Calculated properties

Within vdW-DF3-opt2, Ba substituting for Ta (site 2 of 2) in 6R-TaSe2 [R3m] (1 in 8) is found to have an average DOS within approximately ±0.4 eV of the Fermi level of 0.516 states/eV per atom.
ordered Hf0.6Zr0.4S1.2Te0.8 [P1, #1] was studied in rVV10 (remark: doubtful: it relaxed to a cell whose proportions differ from the given one's by over 8%), where its average DOS within approximately ±0.4 eV of the Fermi level equals 0.237 states/eV per atom.
Titanium incorporated on the vanadium sublattice (6-fold site) in V3Mo3B4 [C2, #5] (1 of 9 replaced) was studied in HSE03, where its average DOS within approximately ±0.4 eV of the Fermi level equals 0.336 states/eV per atom.
Neutral antisite molybdenum on the vanadium sublattice (next to 4 Mo, 4 Pd and 6 V) in V3Mo2Pd [P4/mmm, #123] (calculated in a cell of 24 atoms) was studied in r2SCAN+SOC, where its average DOS within approximately ±0.4 eV of the Fermi level equals 0.903 states/eV per atom.
Manganese incorporated on the nickel sublattice in Ti4NiC2 [Cmcm, #63] (1 of 6 replaced) was studied in r²SCAN, where its average DOS within approximately ±0.4 eV of the Fermi level equals 0.542 states/eV per atom.
A neutral Cu interstitial in TaW3S7Se [Pm] (24-atom cell) was studied in r2SCAN+D3(BJ), where its average DOS within approximately ±0.4 eV of the Fermi level equals 0.127 states/eV per atom.
Within HSE, Sr4Au2O [I4/mmm, #139] is found to have an average DOS within approximately ±0.4 eV of the Fermi level of 0.326 states/eV per atom.
Within MS1, arsenic incorporated on the antimony sublattice in Sr4SbP2 [I-42d, #122] (1 of 4 replaced) is found to have an average DOS within approximately ±0.4 eV of the Fermi level of 0.760 states/eV per atom.